crystal, symmetry, system, theory, remark, average transverse strain [%]
MgZnO2, "R3m, No. 160", +0.75% [11-20] uniaxial strain, PBEsol, -, -0.272
Li2ZrN2, "P-3m1, No. 164", -1% [11-20] uniaxial strain, PBEsol, -, 0.208
SrGaSnH, "P3m1, No. 156", +4.5% [0001] uniaxial strain, r²SCAN, -, -0.510
NiAs-type SnCu, P63/mmc, +2% uniaxial strain along [0001], PBEsol, -, -0.531
otavite (CdCO3), "R-3c, No. 167", +0.75% [0001] uniaxial strain, PBEsol, -, -0.207
delta-Al3Ni2, P-3m1, +1% uniaxial strain along [0001], PBEsol, -, -0.177
AlBNAs, "R3m, No. 160", -1% [0001] uniaxial strain, PBEsol, -, 0.128
AlB2-type TaB2, "P6/mmm, No. 191", -2.4% [11-20] uniaxial strain, PBEsol, -, 0.626
beta-Li3N, P63/mmc, +1.5% uniaxial strain along [1-100], PBEsol, -, -0.344
Be, "P6_3/mmc, No. 194", -1.2% [0001] uniaxial strain, PBEsol, -, 0.037
BeZnS2, "P3m1, No. 156", +1% [0001] uniaxial strain, PBEsol, -, -0.222
SnSiO4, "I-4, No. 82", -3.6% [001] uniaxial strain, r²SCAN, -, 1.344
SrMg2N2, P-3m1, +1.6% uniaxial strain along [11-20], PBEsol, -, -0.349
GeSiC2, P-6m2, -2% uniaxial strain along [1-100], PBE+D3(BJ), -, 0.293
D022 VAl3, "I4/mmm, No. 139", -0.8% [110] uniaxial strain, PBEsol, -, 0.091
ZnTe, -, +1% [111] uniaxial strain, PBEsol, doubtful, -0.190